Calculated properties

Compound & Functional & Remark & Gibbs free energy change on adsorption (harmonic) at 200 °C and 10 Pa [eV] & Gibbs free energy change on adsorption (harmonic) at 300 °C and 10 Pa [eV] & Gibbs free energy change on adsorption (harmonic) at 400 °C and 10 Pa [eV] \\
\hline
WO2 adsorbed on W(110) & r²SCAN+rVV10//rev-vdW-DF2 & the same calculation in rev-vdW-DF2 missed its lab check on binding energies & -5.51 & -5.22 & -4.94 \\